gaseous GeCl2(OtBu) (name: (tert-butoxo)dichlorogermanium) was studied in binary-encounter-Bethe (BEB) theory on G0W0 levels//ωB97X-D3(BJ) (remark: not checked against measurements), where its k_ion (Maxwellian electrons, k_BT = 2 eV) equals 4.2e-16 m³/s, its k_ion (Maxwellian electrons, k_BT = 3 eV) equals 3.9e-15 m³/s, its k_ion (Maxwellian electrons, k_BT = 5 eV) equals 2.8e-14 m³/s and its k_ion (Maxwellian electrons, k_BT = 10 eV) equals 1.6e-13 m³/s.
Within HSE06 on r²SCAN geometries, an O atom (bonded to 2 Ga and 1 Zn at 1.83 to 1.95 Å) (the highest in coupling of 4 such) in a-GaZnO (Ga:Zn = 2:1) (melt-quench model no. 6, without defects) (remark: such values missed their lab check; a learned potential made the glass) is found to have an oxygen-17 quadrupolar coupling C_Q of 5.77 MHz.
*N2H4 → *NH2NH + *H on Ir(111) predosed with chlorine to 7.8 atoms nm⁻² (cell cross-section 1.03 nm^2) was studied in harmonic transition-state theory on RPBE//rev-vdW-DF2 (remark: the barrier may be too high, as the path starts above the reactants' lowest state; the layer rearranges into a higher form than its reference, and a lower one may exist; the search may have missed a lower arrangement of the layer; any barrier to entering the layer is left out), where its log10 of the reactive sticking probability at 300 °C, assuming no blocking by the layer equals -11.3.
the reaction ScCp2Cl* + H* → ScCpCl* + CpH* on Al/Sc-terminated Al3Sc(111) precovered with 10.3 H per nm² (cell cross-section 2.03 nm^2) was studied in RPBE//rev-vdW-DF2 (remark: only an estimate, as no saddle converged; the clean surface's cell may differ in width; the clean surface's value is doubtful; it binds differently on the clean surface), where its transition-state energy relative to that on the clean surface, both referenced to the gas phase equals 1.43 eV.
Within r²SCAN+rVV10//rev-vdW-DF2, the decomposition of *HCOOH to *HCO and *OH on CO-modified Mo(110) (CO coverage 7.1 nm⁻²) (cell cross-section 1.12 nm^2) (remark: the same calculation in rev-vdW-DF2 missed its lab check on clean surfaces' barriers) is found to have an energy barrier for the surface reaction from the adsorbed initial state of 0.57 eV and a transition-state energy relative to that on the clean surface, both referenced to the gas phase of 0.50 eV.
the aqueous conversion of [Ti(C6H4O2)2(OH)2]²⁻ (distorted octahedral, singlet, ligand bound by 4 phenolic O) to [Ti(C6H4O2)(C6H5O2)(OH)3]²⁻ (octahedral, singlet, ligand bound by 3 phenolic O, protonated at phenolic O) (balanced by liquid water; ligand, in any protonation state: catecholate) was studied in r²SCAN-D4/SMD//B3LYP-D4 with no outer waters (remark: not checked against measurements), where its standard free energy change ΔG° at 25 °C equals 30.5 kJ mol⁻¹.
Within ωB97X-D3(BJ), the gas-phase ligand exchange Co(tmeda)Cl2 + AlI3 → Co(tmeda)ClI + AlClI2 (tmeda: tetramethylethylenediamine) is found to have a Co–Cl interatomic distance for the bond that reacts in the first reactant of 2.21 Å, a Mayer bond order of the first reactant's reacting cobalt–chlorine bond of 0.85, a q_Hirshfeld(Co) in the first reactant of 0.26 e, a d(Al–I) of the reacting bond in the second reactant of 2.43 Å, a MBO of the reacting Al–I bond in reactant 2 of 1.29 and a Hirshfeld charge on Al in the second reactant of 0.35 e.
Within r²SCAN+rVV10, the reaction H2(g) + Cl* → H* + HCl(g) (exchange with a surface group; the molecule's H atom bonds to the surface group's Cl atom, and the rest of the molecule stays on the surface) at a surface Al atom on otherwise unpassivated AlAs(110) surface (neighbouring As site occupied by H, cell area 1.36 nm²) (remark: not checked against measurements; the products lie above the transition state; the saddle covers only part of the step) is found to have an activation energy from the adsorbed state of 0.90 eV, a saddle-point energy relative to the separated reactants of 0.75 eV and an overall reaction barrier, maximum energy rise from any state to a subsequent state, including product desorption of 1.75 eV.